Crystal & Space group & System & Method & Remark & Result \\
\hline
TaRu3 & P63/mmc & - & r²SCAN+SOC & - & density of states within about 0.4 eV of the Fermi energy 1.077 states/eV per atom \\
BaSrGa2Al2 & P4mm & - & optB86b-vdW & - & density of states within about 0.4 eV of the Fermi energy 0.360 states/eV per atom \\
Nb3GaC2 & P63/mmc, no. 194 & Pb replacing Ga (Pb_Ga), 1 in 8 & DFT-PBEsol & - & density of states within about 0.4 eV of the Fermi energy 0.331 states/eV per atom \\
Co3IrPt4Si4 & I-42m, no. 121 & - & DFT (LDA) & - & density of states within about 0.4 eV of the Fermi energy 0.773 states/eV per atom \\
MgMo2O5 & Cmcm, no. 63 & S replacing O (S_O) (next to 1 Mg and 3 Mo), 1 in 30 & DFT (r2SCAN) & doubtful: the cells may differ in a second way, such as a distortion that only some of them made, so their differences needn't come from the stated change & density of states within about 0.4 eV of the Fermi energy 0.329 states/eV per atom \\
Cu4Zn2SnPbS8 & Pm, no. 6 & - & SOGGA & - & density of states within about 0.4 eV of the Fermi energy 0.258 states/eV per atom \\
Ti2MoAlC2 & P63mc & Ga substituting for Al, 1 in 8 & HSE12 & - & density of states within about 0.4 eV of the Fermi energy 0.232 states/eV per atom \\
Cr5Rh & P4/mmm, no. 123 & Mo replacing Cr (Mo_Cr) (13-fold site), 1 in 20 & MVS & doubtful & density of states within about 0.4 eV of the Fermi energy 0.680 states/eV per atom; degree of spin polarisation around E_F 60.01 %; net spin magnetic moment per cell 12.76 μ_B; maximum local spin moment 3.200 μ_B \\